LDA on PBEsol geometries gives Ru65Zr35 in amorphous form (quenched from the melt) (remark: a learned potential made the glass) an electronic density of states at the Fermi energy of 0.94 states/(eV atom).